- tetragonal bismuth oxychloride: r2SCAN+rVV10 shear modulus 34 GPa, Young's modulus 87 GPa
- MgInPSe in R3m: r2SCAN+rVV10 shear modulus 24 GPa, Young's modulus 64 GPa
- hexagonal InVCl3 in #185: r2SCAN+rVV10 shear modulus 7 GPa, Young's modulus 20 GPa
- monoclinic In2TeSe in #6: DFT (r2SCAN) shear modulus 10 GPa, Young's modulus 25 GPa